LAK on r²SCAN geometries run on InGaZnO4 (amorphous, low density, 5.24 g/cm³), O atom (bonded to 2 In and 1 Ga at 1.83 to 2.18 Å), non-defective cell, melt-quench realization 4 (remark: such values missed their lab check; a learned potential made the glass) finished: quadrupole coupling C_Q of ¹⁷O = 4.81 MHz
PBE0-D3(BJ)//ωB97X-D3(BJ) run on InCl2⁺ formation from gas-phase InCl3 (e⁻ + InCl3 → InCl2⁺ + Cl + 2e⁻) (remark: not checked against measurements) finished: thermochemical threshold energy at 0 K = 11.73 eV
r²SCAN ΔSCF on r²SCAN+rVV10 geometries run on α-cristobalite SiO2(101) surface with 4.9 single silanol groups per nm², surface O atom (bonded to H and Si, and to Al of the adsorbate; 0.1 Å above the adsorbate-free surface's top heavy atom) beside intact adsorbed AlCl, 0.61 nm⁻² coverage (remark: its lab check passed, but had no case like this; at best metastable, as a reacted form is lower) finished: core-level O 1s binding energy (from the vacuum level of the adsorbate-free surface, calibrated to one measured line) = 539.35 eV, core-level O 1s binding-energy shift (relative to the substrate's own line) = 1.37 eV, initial-state part of the O 1s shift (relative to the substrate's own line) = 1.28 eV, final-state (screening) part of the O 1s shift (relative to the substrate's own line) = 0.09 eV
rev-vdW-DF2 on r²SCAN+rVV10 geometries run on single Ta adatom on a free-standing pristine 1H-MoSe2 monolayer (remark: not checked against measurements; the top is a crossing of two electronic states; the highest hop lies on one face, not in the crossing; a lower state that displaces an atom of the sheet isn't counted) finished: barrier to pass through the sheet from its deepest site = 1.93 eV
HSE06 hybrid DFT run on α-Al2O3 (space group #167), gallium on the aluminum site, total magnetic moment 1 μB for q = +1 and 0 μB for q = 0 (remark: from an extrapolated curve; such barriers missed their lab check, and real ones can be far lower) finished: classical capture barrier from the configuration-coordinate curves (hole capture at charge 0) = 0.24 eV, Marcus capture barrier (hole capture at charge 0) = 0.26 eV
ωB97M-V//ωB97X-D3(BJ) run on gas-phase dissociative ionization e⁻ + SiMeF → SiMe + F⁺ + 2 e⁻ (remark: not checked against measurements) finished: thermochemical threshold energy at 0 K = 23.82 eV
rev-vdW-DF2//r²SCAN+rVV10 run on bare Ru(0001), reaction Hthd → thd* + H* (by O-H scission; Hthd = 2,2,6,6-tetramethyl-3,5-heptanedione (enol)), 1.57 nm² cell (remark: not checked against measurements) finished: reaction energy (from the separated reactants to the adsorbed products, with the surface annealed) = -2.44 eV
r²SCAN-D4/SMD//B3LYP-D4 run on Zn-O bond cleavage in Zn(OH)(H2O)2-OZn(OH)(H2O)2 (a cluster model for In, Ga, Zn or Sn oxides such as IGZO or ITO) by HF2⁻ in aqueous solution, with 3 extra explicit water molecules and 1 M etchant, route where the new group first attaches to the metal (remark: this method missed its lab check; the metal has fewer neighbors than in many solids, so may react far more easily than its film; the metal may hold too few waters; ωB97M-V's barriers on metals are below measured ones; forms with a further bridge, which can be much lower, were left out) finished: Gibbs energy barrier at 25 °C (largest rise from the reactants or any minimum reached first, even off the path) = 44.4 kJ/mol, log10 of the Eyring rate per bond in s⁻¹ (25 °C, 1 mol/L of etchant) = 5.0
PBE0-D3(BJ) on r²SCAN+rVV10 geometries run on glassy HfSiO4, one N2 molecule, one cell's bottleneck, ring atoms: 3 Hf + 4 Si + 7 O, center to nearest atom of undisturbed glass: 1.52 Å, shortest contact: N–Hf 2.27 Å (remark: not checked against measurements; a learned potential made the glass) finished: barrier to permeation (highest point of the easiest path through the glass, relative to the free gas) = 2.05 eV, barrier to diffusion (highest point of the easiest path through the glass, relative to the lowest site) = 2.36 eV
rev-vdW-DF2 run on atomic N on the Mo(110) surface, the most weakly bound atom of an adsorbed layer of 10.7 N atoms/nm² (6 per cell), with the others left on the surface, most stable site finished: vibrational frequency of N in the fixed host (lowest of three modes) = 324 cm⁻¹, vibrational frequency of N in the fixed host (middle of three modes) = 533 cm⁻¹, vibrational frequency of N in the fixed host (highest of three modes) = 870 cm⁻¹
LAK ΔSCF on r²SCAN geometries run on monoclinic HfO2(010) between Mo(110) electrodes, Hf atom (bonded to 5 O at 2.05 to 2.30 Å and 2 Mo at 3.13 to 3.42 Å; 2.8 Å into the monoclinic HfO2(010) from the electrode's outer plane) in a stack (remark: atoms' shifts narrowly missed their lab check; one small model of the interface; a final state screened by an electron from the metal, up to 1 eV under the poorly screened one; the oxide's binding energies are probably too high) finished: difference of the Hf 4f binding energy from that of gaseous HfF4 (the solid's counted from the Fermi level, and the gas's from the vacuum level) = -9.04 eV
optB88-vdW on rev-vdW-DF2 geometries run on bare (111)-oriented Cu2O surface, ordered monolayer of the sulfonic acid C4H10O3S (R-SO3H → RSO3* + H*, R = butyl, H* on a surface anion) (remark: not checked against measurements; a non-stoichiometric surface may be more stable; a small difference, which magnifies errors; at one density or more, not every molecule is bonded to the surface; at one density or more, protons moved, so the layer isn't quite the equation's product; at one density or more, includes a rearrangement of the surface) finished: reaction energy per added molecule (on going from 3.23 to 4.84 per nm², negative if favourable) = -1.1 eV
PW6B95-D3(BJ)//ωB97X-D3(BJ) run on reactant complex of the gas-phase reaction Si(CH3)2(N(CH3)2)2 + Si(OH)(OSiH3)3 → Si(OH)(CH3)2(N(CH3)2) + Si(OSiH3)3(N(CH3)2), singlet; second reactant: a molecular model of a lone silanol; surface modeled: silica (remark: not checked against measurements) finished: enthalpy at 298 K relative to the separated reactants = -48.7 kJ/mol
r²SCAN+rVV10 run on clean Si0.5Ge0.5(001)-2×1, strained to the lattice of Si (−2.0%), reaction C (adatom) + Si (top layer) → C (top layer) + Si (adatom) (an adatom's exchange into the top layer), 2.36 nm² cell (remark: one random arrangement of the alloy) finished: zero-point correction to the activation barrier = -0.03 eV, zero-point correction to the reaction energy = -0.02 eV
harmonic transition-state theory on RPBE//rev-vdW-DF2 run on Ir(CO)3* → Ir(CO)2* + CO* reaction on silicon-terminated IrSi(011) (axes b < a < c) finished: log10 of the forward rate constant in s⁻¹ (200 °C) = 7.8, log10 of the forward rate constant in s⁻¹ (300 °C) = 8.7, log10 of the forward rate constant in s⁻¹ (400 °C) = 9.4, log10 of the backward rate constant in s⁻¹ (300 °C, per site at unit coverages) = 2.9
HSE06-D3(BJ)//r²SCAN+rVV10 run on LiF(100), reaction Li* + F* + H(Me2amd)(g) → Li(Me2amd)* + HF(g) (Me2amd = N,N'-dimethylacetamidinate) at a top Li atom (originally bonded to 5 F), 1.18 nm² cell (remark: not checked against measurements) finished: reaction energy of the ligand's uptake = 1.93 eV
rev-vdW-DF2//r²SCAN+rVV10 run on SiH4 adsorbed on AlN(10-10) with one NH2 on each top Al and one H on each top N, not dissociated, surface concentration 1.08E14 cm-2 (remark: not checked against measurements) finished: adsorption energy (negative if bound) = -0.20 eV
r2SCAN meta-GGA run on 4H-SiC (space group P63mc), Re on Si's site, on the quasi-cubic site of Si, net spin 2 μB at charge +1 and 1 μB at charge 0 finished: mass-weighted displacement ΔQ between the charge states (+1/0) = 1.37 amu^½ Å, largest displacement of an atom between the charge states (+1/0) = 0.09 Å
harmonic transition-state theory on RPBE//rev-vdW-DF2 run on loss of one F atom from adsorbed SiF3N(CH3)2 to the surface, forming SiF2N(CH3)2* and F*, on Si-terminated MoSi2(112) in the tetragonal phase (remark: the reactant is unbound in this method, so this means little) finished: log10 of the forward rate constant in s⁻¹ (200 °C) = 3.9, log10 of the forward rate constant in s⁻¹ (300 °C) = 5.2, log10 of the forward rate constant in s⁻¹ (400 °C) = 6.1
DFT (PBEsol) run on O vacancy in an W(110)–a-SiO2–W(110) sandwich containing 1.8 surplus O atoms per nm², at interface 2, 1.7 Å away from the last atomic plane of the electrode, bonded to 1×Si and 2×W, 8.8×10¹³ cm⁻² (remark: one site in one model) finished: number of Bader electrons that the electrode gains from the defect = 0.51
CCSD(T)//ωB97M-V run on gas-phase reaction SeH(OMe) → SeH2 + HCHO (remark: not checked against measurements) finished: activation enthalpy at 298 K (one step) = 245.6 kJ/mol
PBEsol ΔSCF on r²SCAN+rVV10 geometries run on clean (0001) surface of cobalt, surface Co atom (bonded to H and 9 Co, and to S of the adsorbate; 0.1 Å above the adsorbate-free surface's top heavy atom) beside reacted BuSH (split into C4H9S (on Co) and H (on Co)), 1.19 nm⁻² coverage (remark: its lab check passed, but had no case like this; other products may be lower; about the mean of a spin-split line) finished: core-level Co 2p3/2 binding-energy shift (relative to the substrate's own line) = -0.13 eV
RPBE on rescaled r²SCAN geometries run on VSi2 (space group #180), freestanding [2-1-10]-oriented nanowire, 0.79 nm in diameter,, 18-atom V6Si12 repeat unit (remark: this method missed its lab check on elements' work functions; partly reconstructed from the ideal cut) finished: work function = 4.52 eV
r2SCAN meta-GGA run on amorphous In-Ga-Zn oxide (In:Ga:Zn = 1:1:4), O atom (bonded to 1 Ga and 3 Zn; 3.05 Å from the defect) at an O vacancy holding one H (charge +1; as H on metal; the missing O was bonded to 4 Zn; nearest metals Zn at 1.9 Å, Zn at 2.1 Å, Zn at 2.4 Å, Zn at 2.8 Å and Zn at 2.9 Å) (remark: such values missed their lab check; a learned potential made the glass) finished: quadrupole coupling C_Q of ¹⁷O = 2.97 MHz, field-gradient asymmetry η = 0.24
rev-vdW-DF2 run on Si0.5Ge0.5(100)-(2×1):H (one H bonded to each dimer atom), band of the antisymmetric Hf-N stretch of N bonded to two C and Hf (mixed with the rock of CH3 bonded to N; 2 modes per cell) at the reacting site after the step Si-H* + Hf(NMe2)4 → Si-Hf(NMe2)3* + HNMe2, 1.2 nm² supercell (remark: not checked against measurements; one random arrangement of the alloy; the product may have lower forms) finished: infrared intensity (per cell, field normal to the surface) = 0.1 km/mol
RPA@PBEsol//r²SCAN+rVV10 run on H2S adsorbed on Si(111), with one Cl on each top Si atom, coverage 0.87 per nm², intact (remark: not checked against measurements) finished: adsorption energy (negative if bound) = -0.10 eV
r2SCAN meta-GGA run on 4H-SiC (P63mc) with P on 2.08% of the Si sites (1.0×10²¹ cm⁻³), periodic array of neutral dopants, site beside 4 C (quasi-cubic), at the undoped r2SCAN lattice, site symmetry 3m, no spin-orbit coupling (remark: not checked against measurements; another form is close in energy, and other methods may prefer it) finished: Fermi level above the conduction band edge (undoped host with as many electrons in jellium) = 0.332 eV
DD-PBE0 on HSE06 geometries run on monoclinic ZrO2, pair made of an oxygen vacancy and carbon on the oxygen site, charge -1, spin 1/2, on the O site with 4 Zr at a mean 2.21 Å and the O site with 3 Zr at a mean 2.09 Å, about C1 symmetry, nucleus: Zr with 7 O at 2.06 to 2.28 Å, 3.39 Å from the atom with the most spin finished: net spin on the atom (in its Voronoi cell) = 0.007 electrons
DFT (PBEsol) run on AlTi (space group #123), Ti randomly substituted for Al, 11.8 defects per 100 lattice sites, i.e. 24% of the Al sublattice finished: typical distance from Al to the nearest Al = 2.82 Å, typical distance from Al to the nearest Ti = 2.80 Å, typical distance from Ti to the nearest Ti = 2.79 Å
r2SCAN meta-GGA run on interstitial N at the (131) twin boundary in C54 TiSi2, most stable site, one solute atom per 0.73 nm², with a the shortest axis and c the longest finished: shortest N-Si distance from the solute = 1.81 Å, shortest N-Ti distance from the solute = 2.04 Å, Bader charge of the N solute = -2.32 e, Voronoi volume of the N solute = 8.6 Å³
r2SCAN meta-GGA run on C vacancy near the interface of SiO2 on 4H-SiC(11-20), 2.2 Å into the 4H-SiC from interface 2, at a site bonded to 4 Si, Fermi level at the VBM of 4H-SiC, against graphite (remark: one site in one model; not checked against measurements) finished: formation energy (charge -2) = 7.48 eV
r²SCAN+rVV10 run on amorphous Si40C44H60 (SiC:H, [H] = 42 at.%), reaction Si-H + H2O → Si-OH + H2 of one molecule with one Si-H bond, for a single 1.49 Å bond chosen for its low-energy transition state, bond lengths at the attacked atom Si–H 1.49 Å and Si–C 1.85, 1.93 and 1.97 Å, departing H bound to 1 Si (remark: this method missed its lab check on reaction energies; the glass is a bond-switching model) finished: reaction energy (from the free gas and the empty glass, with the by-product removed to the gas, negative if favourable) = -1.00 eV